interstitial H in non-crystalline In-Si oxide of metal ratio In:Si = 14:1, mean over samples, E_F = E_CBM, vs. ½H2 / DD-PBE0 (remark: a learned potential made the glass; the activation energy is too high, to judge by measurements on In-Ga-Zn oxides) / lowest formation energy plus long-range migration barrier (charge +1) 0.06 eV